Simulation summary

At the r²SCAN+rVV10 level, Ba5Sb3O (I4/mcm) shows a first-neighbor distance r(Ba–O) of 2.50 angstrom, a first-neighbor distance r(Sb–Sb) of 3.50 angstrom and a first-neighbor distance r(Ba–Sb) of 3.56 angstrom.
At the r²SCAN+rVV10 level, GdPo (P-6m2) shows a first-neighbor distance r(Gd–Po) of 3.21 angstrom.
At the r²SCAN+rVV10 level, Y6Se3S2 (R-3m) shows a first-neighbor distance r(Y–S) of 2.72 angstrom and a first-neighbor distance r(Y–Se) of 2.82 angstrom.
At the r²SCAN+rVV10 level, CaAgScTe3 (P21/m) shows a first-neighbor distance r(Ag–Te) of 2.75 angstrom, a first-neighbor distance r(Sc–Te) of 2.94 angstrom and a first-neighbor distance r(Ca–Te) of 3.20 angstrom.
According to r2SCAN meta-GGA, Ca2Pt3AuSi4 (P-4m2) has a first-neighbor distance r(Pt–Si) of 2.40 angstrom, a first-neighbor distance r(Au–Si) of 2.51 angstrom and a first-neighbor distance r(Ca–Si) of 3.22 angstrom.
According to r²SCAN+rVV10, ordered Zr0.75Ti0.25S2 (R-3m) has a first-neighbor distance r(Ti–S) of 2.46 angstrom and a first-neighbor distance r(Zr–S) of 2.55 angstrom.
At the r2SCAN meta-GGA level, La3Rh8Pd (R-3m) shows a first-neighbor distance r(Rh–Rh) of 2.62 angstrom, a first-neighbor distance r(Rh–Pd) of 2.77 angstrom and a first-neighbor distance r(La–Rh) of 3.06 angstrom.
At the r²SCAN+U level, SmMnTeO6 (Cc) shows a first-neighbor distance r(Te–O) of 1.89 angstrom, a first-neighbor distance r(Mn–O) of 1.93 angstrom and a first-neighbor distance r(Sm–O) of 2.32 angstrom.